rhombohedral SrMgPdGa (R3m) was studied in r2SCAN, where its bandwidth of hyperbolic dispersion equals 0.00 eV and its mean interband ε″ (800–2500 nm) equals 29.

Within r²SCAN+rVV10, rhombohedral Y8SiTe3Se3 (R-3m) is found to have a bare conduction-electron plasma energy Ep of 2.37 eV, a lowest bare plasma energy over all polarisations of 1.81 eV, a lowest-energy plasmon of 15.66 eV, a plasmonic FOM (−Re ε/Im ε) at 633 nm of 0.10, a solar absorptance of an opaque sample of 53 % and a visible transmittance T_vis at a film thickness of 10 nm of 54 %.

The 121Sb Mössbauer resonance in monoclinic Ag2Au6Sb (C2/m) was studied in r2SCAN, where its δ(Sb) relative to InSb equals -3.74 mm/s, its signed quadrupole coupling constant (QCC) of Sb equals 4.17 mm/s, its antimony electric field gradient (Vzz) equals -9.52 ×10²¹ V/m² and its EFG asymmetry parameter η at the Sb site equals 0.18.

Cr5As (C2/m) was studied in r2SCAN, where its dNN(Cr–Cr) equals 2.63 angstrom and its minimum Cr–As interatomic distance equals 2.65 angstrom.

hexagonal Y3Mg3AuAl2 (P-62m) was studied in r2SCAN, where its elastic modulus c11 equals 111 GPa, its elastic modulus c12 equals 33.3 GPa, its elastic modulus c13 equals 51.4 GPa, its elastic modulus c33 equals 95.9 GPa and its elastic modulus c44 equals 61.6 GPa.

monoclinic PtGeSeS2 (C2/m) was studied in r²SCAN+rVV10, where its elastic modulus c46 equals 0.2 GPa.

Within r2SCAN, orthorhombic Pd3AuIn (Cmcm) is found to have a bandgap calculated with spin–orbit coupling (SOC) of 0.00 eV.

monoclinic Na6ICl5 (C2/m) was studied in r²SCAN+rVV10, where its minimum Na–Cl interatomic distance equals 2.70 angstrom and its minimum Na–I interatomic distance equals 3.02 angstrom.